Computed values

CsCO3 (R-3c), (11-20) surface, 8.9 Å film by DFT (PBEsol) → WF 6.21 eV
LiTaIrAl (F4̄3m), neutral iridium-site vacancy (V_Ir), 32-atom cell by HSE06 hybrid DFT → theoretical energy separation between the highest filled and lowest empty states 0.000 eV, total magnetization of the cell 1 μ_B, maximum local spin moment 0.095 μ_B
MoNi₂, (001) film, about 8 Å thick ({0001} on the underlying hexagonal axes), with Cu for the outermost Ni by DFT (PBEsol) → mean nearest-neighbor separation 2.497 Å, thickness between the outermost atoms 6.494 Å, nearest-neighbor distance between a substituted site and the rest of the film 2.544 Å
SrNbO₃ (R3̄c), (112̄0) facet, 11.4 Å film by MACE-MPA-0 (machine-learned potential) → E_surf 1.00 J m⁻²
CrRh₂ (Cmcm), (010) facet, 20.5 Å film by HSE12s (remark: doubtful: the cells may be in different spin or electronic states, so their differences needn't come from the stated change) → WF 4.80 eV
ZrTe₂ (R3̄m), sheet, 1 layer by r²SCAN+D3(BJ) → mean nearest-neighbor separation 2.907 Å, thickness between the outermost atoms 3.538 Å, lattice constant a 3.996 Å
Mg₂LaY₂ (Cmcm), (001) facet, 11.0 Å film by PET-OMat-S (machine-learned potential) → E_surf 0.76 J m⁻²
Ir₃Co₄ (P1̄) by HSE06 hybrid DFT → theoretical band-gap energy 0.00 eV
CaLaCo₄P₄ (P4/mmm), neutral calcium-site vacancy (V_Ca), 40-atom cell, from the pure elements by DFT (PBEsol) → ΔEf 3.14 eV
Nb₃Co (Pm3̄n) by BEEF-vdW → maximum zone-centre vibrational frequency of the computational cell 313.7 cm⁻¹, ν (Hill average) 0.307, longitudinal acoustic velocity (polycrystalline average) 5.922 km/s, polycrystalline shear wave velocity 3.123 km/s, Debye temperature derived from elastic moduli 409.1 K
BaIrIn₂ (Cmcm), (110) facet, 12.3 Å film by HSE06 hybrid DFT (remark: doubtful) → electronic DOS in a window of about ±0.2 eV centered on the Fermi energy 0.595 states/eV per atom
Rb₂Au₂SeTe (Amm2) by r2SCAN meta-GGA → formation energy -0.82 eV per atom
GaAlS₂Se (Cm), (010) facet, 5.6 Å film by DFT (PBEsol) (remark: doubtful: the cells may differ in a second way, such as a distortion that only some of them made, so their differences needn't come from the stated change) → E_surf 0.54 J m⁻²
HfZr2SiC4 (P3m1) by HSE06 hybrid DFT → theoretical direct band gap 1.717 eV
Au₇Ag₅ (C2/m), indium substituting for silver (In_Ag) (next to 5 Ag and 7 Au), 1 in 15 by r²SCAN+rVV10+SOC (remark: doubtful: it includes the strain energy of another functional's geometry) → substitution energy -0.38 eV
MgCuInTe₃ (Cm), (010) facet, 8.9 Å film by PET-OMat-S (machine-learned potential) → E_surf 0.28 J m⁻²